Calculated properties

We ran r2SCAN+rVV10 on Tl3TbEr2Se6 (C2/m, monoclinic) and found that its m_e* is 0.74 m_e.
When K2TiI2Cl4 (I4/mmm, tetragonal) is calculated with r2SCAN+rVV10, the m_e* is 2.90 m_e.
We ran r2SCAN+rVV10 on Tl2ErYS4 (P2/m, monoclinic) and found that its m_e* is 0.90 m_e.
When Cs2KSb2Cl9 (P-3m1, trigonal) is calculated with r2SCAN+rVV10, the m_e* is 0.77 m_e.
When Cs2NaIF6 (P-1, triclinic) is calculated with r2SCAN, the m_e* is 3.90 m_e.
We ran r2SCAN+U on YMnPaO6 (P312, trigonal) and found that its m_e* is 20.00 m_e.
We ran r2SCAN+rVV10 on Rb2PaUSe6 (Fm-3m, cubic) and found that its m_e* is 2.50 m_e.
We ran r2SCAN+U on LiCo2P3O10 (P21/m, monoclinic) and found that its m_e* is 42.00 m_e.
We ran r2SCAN on Ba2TmCu3O6 (P4/mmm, tetragonal) and found that its m_e* is 1.00 m_e.
When GeO2 (I-4m2) is calculated with r2SCAN, the m_e* is 0.52 m_e.
We ran r2SCAN+rVV10 on Cd2ZnTe3 (Cc) and found that its m_e* is 0.11 m_e.
When Li3Y2ScS6 (C2/m) is calculated with r2SCAN, the m_e* is 0.57 m_e.